DFT results

crystal  system  theory  WBO(Fe–F)  lowest Fe–O(H2O) WBI  highest WBI among the Fe–H2O bonds
[FeF2(H2O)4](aq)  octahedral, quintet  ωB97M-V/SMD//B3LYP-D4 with no outer waters  0.27  0.11  0.12